crystal; space group; system; functional; VBM depth below vacuum [eV]
BaMnO2(110) slab; I-42d, #122; -; DFT (r2SCAN); 2.19
LiCaFeF6; P-31c; (10-12) surface; DFT (r2SCAN); 7.57
AgZnGaSe3(010) slab; Cm, #8; -; r²SCAN+rVV10; 5.85
BiSbOSeS; P4/nmm; (001) surface; r²SCAN+rVV10; 5.16
Th2COTe; I-4m2; (001) surface; r²SCAN+rVV10; 5.27
Cr2SeSI2(001) slab; P21/m, #11; -; r²SCAN+rVV10; 5.82
ZnZrN2(10-10) slab; P63mc, #186; -; DFT (r2SCAN); 5.02
In3SnGeBiAs2(11-20) slab; R3m, #160; -; DFT (r2SCAN); 4.65
Hg3Cd4Te6I2(010) slab; Cm, #8; -; r²SCAN+rVV10; 5.46
SrSi8(0001) slab; P-3m1, #164; -; DFT (r2SCAN); 2.29
ordered W0.5Mo0.5S4(001) slab; P-1, #2; -; r²SCAN+D4; 5.52
LiCu3Ti2O6(100) slab; C2/m, #12; -; DFT (r2SCAN); 5.25